DFT results

compound  case  theory  remark  transition level above valence band of monolayer WSe2 (+1/0) [eV]  transition level below conduction band of monolayer WSe2 (+1/0) [eV]  transition level above valence band of amorphous HfO2 (+1/0) [eV]  transition level below conduction band of amorphous HfO2 (+1/0) [eV]
H interstitial near the amorphous HfO2/monolayer WSe2 interface  0.3 Å into the monolayer WSe2 from interface 1, bonded to 1 O at charge +1, bonded to 1 Hf at charge -1  HSE06+D3(BJ)  one site in one model; one charge is only metastable; its depth differs with its charge; this method missed its lab check  2.67  -0.93  5.04  0.52